RPBE gives the SnPd<sub>5</sub>Si (001) surface (space group P4/mmm) (remark: on the Pd side of (001), nearest to Pd) a dissociative adsorption barrier of gas-phase H<sub>2</sub>S (RPBE) of 0.02 eV, a RPBE energy barrier for H<sub>2</sub>S dissociation from the molecularly adsorbed state of 0.28 eV, a H<sub>2</sub>S dissociation TS energy (RPBE) of 0.02 eV and a final-state energy E<sub>FS</sub> for H<sub>2</sub>S dissociation (adjacent fragments, RPBE) of -0.75 eV.